DFT results

* polar orthorhombic (Pca21) HfO2 with Ti on 6.25% of the cation sites, (111) film at 0% biaxial strain, one quasi-random Hf30Ti2O64 cell, uniform polarization reversal with the polar and spacer layers swapping roles: DFT-PBEsol (remark: the same calculation in r2SCAN+rVV10 missed its lab check; real films switch at far lower fields) intrinsic coercive field from the path's steepest slope (forward) 11.6 MV/cm, intrinsic coercive field from the path's steepest slope (backward) 11.6 MV/cm
* polar orthorhombic ZrO2 (space group 29) with cation-site Bi at 6.25% and compensating O vacancies on 1.56% of the O sublattice, stress-free, one quasi-random Zr30Bi2O63 cell, uniform polarization reversal through the tetragonal structure: r2SCAN+rVV10 (remark: this method missed its lab check; real films switch at far lower fields) intrinsic coercive field from the path's steepest slope (forward) 9.9 MV/cm, intrinsic coercive field from the path's steepest slope (backward) 4.2 MV/cm
* polar orthorhombic (Pca2_1) Hf0.5Zr0.5O2, Gd on 6.25% of cation sites, Ti on 3.12% of cation sites, compensating O vacancies on 1.56% of O sites, stress-free, one quasi-random Zr15Hf14Gd2TiO63 cell, uniform polarization reversal with the polar and spacer layers swapping roles: DFT-PBEsol (remark: the same calculation in r2SCAN+rVV10 missed its lab check; real films switch at far lower fields) intrinsic coercive field from the path's steepest slope (forward) 8.6 MV/cm, intrinsic coercive field from the path's steepest slope (backward) 7.1 MV/cm
* polar orthorhombic (Pca21) ZrO2 with Si on 3.12% of the cation sites and uncompensated vacancies on 3.12% of the O sites, stress-free, one quasi-random Zr31SiO62 cell, uniform polarization reversal with oxygen crossing the cation planes, through Pbcm: DFT-PBEsol (remark: the same calculation in r2SCAN+rVV10 missed its lab check; real films switch at far lower fields) intrinsic coercive field from the path's steepest slope (forward) 14.7 MV/cm, intrinsic coercive field from the path's steepest slope (backward) 14.1 MV/cm
* polar orthorhombic HfO2 (space group 29) with cation-site Ba at 3.12% and compensating O vacancies on 1.56% of the O sublattice, (001) film at +1% biaxial strain, one quasi-random Hf31BaO63 cell, uniform polarization reversal with oxygen crossing the cation planes, through Pbcm: r2SCAN+rVV10 (remark: this method missed its lab check; real films switch at far lower fields) intrinsic coercive field from the path's steepest slope (forward) 18.7 MV/cm, intrinsic coercive field from the path's steepest slope (backward) 17.8 MV/cm
* polar orthorhombic (Pca21) Hf0.5Zr0.5O2 with Ce on 6.25% of the cation sites, (111) film at +3% biaxial strain, one quasi-random Hf15Zr15Ce2O64 cell, uniform polarization reversal with oxygen crossing the cation planes, through Pbcm: DFT (LDA) (remark: the same calculation in r2SCAN+rVV10 missed its lab check; real films switch at far lower fields) intrinsic coercive field from the path's steepest slope (forward) 17.2 MV/cm, intrinsic coercive field from the path's steepest slope (backward) 17.7 MV/cm
* polar orthorhombic (Pca21) HfO2 with Sn on 3.12% of the cation sites and uncompensated vacancies on 3.12% of the O sites, stress-free, one quasi-random Hf31SnO62 cell, uniform polarization reversal with oxygen crossing the cation planes, through Pbcm: r2SCAN+rVV10 (remark: this method missed its lab check; real films switch at far lower fields) intrinsic coercive field from the path's steepest slope (forward) 21.0 MV/cm, intrinsic coercive field from the path's steepest slope (backward) 14.6 MV/cm
* Lu,Nb-codoped polar orthorhombic ZrO2 (Pca2₁) with 3.12% Lu and 3.12% Nb on the cation sites, stress-free, one quasi-random Zr30LuNbO64 cell, uniform polarization reversal with the polar and spacer layers swapping roles: DFT-PBEsol (remark: the same calculation in r2SCAN+rVV10 missed its lab check; another path to the same state is lower; real films switch at far lower fields) intrinsic coercive field from the path's steepest slope (forward) 15.2 MV/cm, intrinsic coercive field from the path's steepest slope (backward) 15.2 MV/cm
* wurtzite-structure Ga0.75Sc0.25N with 8.33% of its cation sites occupied by Lu, stress-free, one quasi-random Ga32Sc12Lu4N48 cell, uniform polarization reversal through the layered hexagonal structure: DFT (LDA) (remark: the same calculation in r2SCAN+rVV10 missed its lab check; real films switch at far lower fields) intrinsic coercive field from the path's steepest slope (forward) 19.3 MV/cm, intrinsic coercive field from the path's steepest slope (backward) 18.7 MV/cm
* polar orthorhombic (Pca21) ZrO2 with Si on 6.25% of the cation sites, (001) film at -1% biaxial strain, one quasi-random Zr30Si2O64 cell, uniform polarization reversal with oxygen crossing the cation planes, through Pbcm: DFT-PBEsol (remark: the same calculation in r2SCAN+rVV10 missed its lab check; real films switch at far lower fields) intrinsic coercive field from the path's steepest slope (forward) 17.7 MV/cm, intrinsic coercive field from the path's steepest slope (backward) 16.8 MV/cm
* ZrO2 (polar orthorhombic, Pca2_1) with Y on 6.25% of cation sites and O-site vacancies of which 1.56% of O sites are compensating and 3.12% uncompensated, stress-free, one quasi-random Zr30Y2O61 cell, uniform polarization reversal through the tetragonal structure: DFT-PBEsol (remark: the same calculation in r2SCAN+rVV10 missed its lab check; real films switch at far lower fields) intrinsic coercive field from the path's steepest slope (forward) 9.5 MV/cm, intrinsic coercive field from the path's steepest slope (backward) 5.8 MV/cm
* polar orthorhombic (Pca21) Hf0.5Zr0.5O2 with Lu on 12.5% of the cation sites and compensating vacancies on 3.12% of the O sites, stress-free, one quasi-random Hf14Zr14Lu4O62 cell, uniform polarization reversal with oxygen crossing the cation planes, through Pbcm: DFT (LDA) (remark: the same calculation in r2SCAN+rVV10 missed its lab check; real films switch at far lower fields) intrinsic coercive field from the path's steepest slope (forward) 23.7 MV/cm, intrinsic coercive field from the path's steepest slope (backward) 29.7 MV/cm
* polar orthorhombic ZrO2 (space group 29) with cation-site Ba at 3.12% and compensating O vacancies on 1.56% of the O sublattice, stress-free, one quasi-random Zr31BaO63 cell, uniform polarization reversal with the polar and spacer layers swapping roles: r2SCAN+rVV10 (remark: this method missed its lab check; real films switch at far lower fields) intrinsic coercive field from the path's steepest slope (forward) 9.4 MV/cm, intrinsic coercive field from the path's steepest slope (backward) 7.4 MV/cm
* polar orthorhombic (Pca21) ZrO2 with Mg on 3.12% of the cation sites and compensating vacancies on 1.56% of the O sites, (111) film at -2% biaxial strain, one quasi-random Zr31MgO63 cell, uniform polarization reversal with oxygen crossing the cation planes, through Pbcm: r2SCAN+rVV10 (remark: this method missed its lab check; real films switch at far lower fields) intrinsic coercive field from the path's steepest slope (forward) 12.7 MV/cm, intrinsic coercive field from the path's steepest slope (backward) 13.1 MV/cm
* Al,Nb-codoped polar orthorhombic HfO2 (Pca2₁) with 3.12% Al and 3.12% Nb on the cation sites, stress-free, one quasi-random Hf30AlNbO64 cell, uniform polarization reversal with oxygen crossing the cation planes, through Pbcm: DFT (LDA) (remark: the same calculation in r2SCAN+rVV10 missed its lab check; real films switch at far lower fields) intrinsic coercive field from the path's steepest slope (forward) 17.7 MV/cm, intrinsic coercive field from the path's steepest slope (backward) 16.9 MV/cm
* wurtzite AlN with Sc on 25% of the cation sites, (0001) film at +1% biaxial strain, one quasi-random Al36Sc12N48 cell, uniform polarization reversal through the layered hexagonal structure: DFT-PBEsol (remark: the same calculation in r2SCAN+rVV10 missed its lab check; real films switch at far lower fields) intrinsic coercive field from the path's steepest slope (forward) 19.1 MV/cm, intrinsic coercive field from the path's steepest slope (backward) 18.6 MV/cm
* polar orthorhombic (Pca21) Hf0.5Zr0.5O2 with Gd on 6.25% of the cation sites and compensating vacancies on 1.56% of the O sites, (001) film at -3% biaxial strain, one quasi-random Hf15Zr15Gd2O63 cell, uniform polarization reversal with oxygen crossing the cation planes, through Pbcm: DFT-PBEsol (remark: the same calculation in r2SCAN+rVV10 missed its lab check; real films switch at far lower fields) intrinsic coercive field from the path's steepest slope (forward) 18.0 MV/cm, intrinsic coercive field from the path's steepest slope (backward) 15.9 MV/cm
* wurtzite-structure GaN with 33.3% of its cation sites occupied by Y, (0001) film at +1% biaxial strain, one quasi-random Ga32Y16N48 cell, uniform polarization reversal through the layered hexagonal structure: r2SCAN+rVV10 (remark: this method missed its lab check; real films switch at far lower fields) intrinsic coercive field from the path's steepest slope (forward) 26.0 MV/cm, intrinsic coercive field from the path's steepest slope (backward) 26.2 MV/cm
* Gd,Nb-codoped polar orthorhombic ZrO2 (Pca2₁) with 12.5% Gd and 12.5% Nb on the cation sites, stress-free, one quasi-random Zr24Gd4Nb4O64 cell, uniform polarization reversal through the tetragonal structure: DFT (LDA) (remark: the same calculation in r2SCAN+rVV10 missed its lab check; real films switch at far lower fields) intrinsic coercive field from the path's steepest slope (forward) 8.0 MV/cm, intrinsic coercive field from the path's steepest slope (backward) 7.7 MV/cm
* Mg/Ta co-substituted wurtzite AlN with cation-site fractions of 25% Mg and 12.5% Ta, (0001) film at +3% biaxial strain, one quasi-random Al30Mg12Ta6N48 cell, uniform polarization reversal through the layered hexagonal structure: DFT-r2SCAN (remark: the same calculation in r2SCAN+rVV10 missed its lab check; real films switch at far lower fields) intrinsic coercive field from the path's steepest slope (forward) 7.7 MV/cm, intrinsic coercive field from the path's steepest slope (backward) 6.6 MV/cm
* wurtzite GaN with Mg on 12.5% of the cation sites and Zr on 12.5% of the cation sites, stress-free, one quasi-random Ga36Mg6Zr6N48 cell, uniform polarization reversal through the layered hexagonal structure: r2SCAN+rVV10 (remark: this method missed its lab check; real films switch at far lower fields) intrinsic coercive field from the path's steepest slope (forward) 24.8 MV/cm, intrinsic coercive field from the path's steepest slope (backward) 25.8 MV/cm
* polar orthorhombic (Pca21) Hf0.5Zr0.5O2 with Sn on 12.5% of the cation sites, stress-free, one quasi-random Hf14Zr14Sn4O64 cell, uniform polarization reversal with oxygen crossing the cation planes, through Pbcm: DFT-PBEsol (remark: the same calculation in r2SCAN+rVV10 missed its lab check; real films switch at far lower fields) intrinsic coercive field from the path's steepest slope (forward) 15.0 MV/cm, intrinsic coercive field from the path's steepest slope (backward) 15.1 MV/cm
* polar orthorhombic (Pca21) ZrO2 with Ti on 6.25% of the cation sites, (111) film at +2% biaxial strain, one quasi-random Zr30Ti2O64 cell, uniform polarization reversal through the tetragonal structure: DFT (LDA) (remark: the same calculation in r2SCAN+rVV10 missed its lab check; real films switch at far lower fields) intrinsic coercive field from the path's steepest slope (forward) 8.6 MV/cm, intrinsic coercive field from the path's steepest slope (backward) 8.9 MV/cm
* wurtzite-structure GaN with 16.7% of its cation sites occupied by La, (0001) film at +1% biaxial strain, one quasi-random Ga40La8N48 cell, uniform polarization reversal through the layered hexagonal structure: DFT-r2SCAN (remark: the same calculation in r2SCAN+rVV10 missed its lab check; real films switch at far lower fields) intrinsic coercive field from the path's steepest slope (forward) 35.4 MV/cm, intrinsic coercive field from the path's steepest slope (backward) 36.1 MV/cm